DFT results

[r²SCAN] (100)-oriented ordered LiMg0.3Zn0.7N surface (#31): γ_surf = 1.29 J/m^2
[r²SCAN] Ni11B8 (Pbam): magnetic moment per atom = 0.00 μ_B/atom
[r²SCAN+U] Ba7CuFe8As16O44 (P1): calculated band gap E_g = 0.70 eV
[GGA-PBEsol] HfCu6Ga2Al2Ge2 (#71): modulus of elasticity in shear = 58 GPa, Young's modulus = 150 GPa
[HSE06] ZnAl4P2Se4 (#21): calculated min. direct gap = 2.89 eV, calculated SOC-corrected band gap = 2.72 eV
[r²SCANh] Sr15SnW8O40 (#1): calculated SOC-corrected band gap = 3.39 eV, E_hull (compound itself excluded from the hull) = 28 meV per atom
[r²SCAN+rVV10] Cu3Hg2I7 (#20): ΔH_f = -0.25 eV atom⁻¹
[r²SCAN] Sc5Hg2B8 (R-3m): volume per atom = 12.4 Å³ per atom
[r²SCAN+rVV10, against HSE06's band edges] B2AsP (I-42d), interstitial H: deepest defect level measured from the nearest band edge = 0.80 eV, depth of the donor charge transition level from the CBM = 0.80 eV, defect acceptor level above the valence band edge = 1.06 eV, formation energy of H_i⁺ at the VBM = 2.31 eV
[r²SCAN] ZrGe2Si (#63): volume per atom = 17.8 Å³ per atom
[r²SCAN] (010)-oriented Zr6RuO surface (#2): γ_surf = 1.73 J/m^2
[HSE06] HfSn2S6 (#162): magnetic moment per atom = 0.00 μ_B/atom
[optB86b-vdW] PbBi2O4 (#166): energy cost of exfoliation per unit area (ΔE_exf) = 22.3 meV Å⁻²
[DD-RSH-CAM with spin-orbit coupling] As2O5 (P41212): calculated bandgap difference (lowest direct − fundamental, DD-RSH-CAM) = 0.00 eV
[RPBE] (11-20)-oriented NiAs-type rhodium monotelluride surface, slab: large: hydrogen adsorption energy calculated with the RPBE functional = -0.08 eV, RPBE adsorption energy of CH3 = 1.21 eV, RPBE adsorption energy of H relative to that of CH3 = -1.29 eV
[TASK] Ba2MoO3F4 (#9): calculated smallest vertical gap minus fundamental gap at the TASK level = 0.00 eV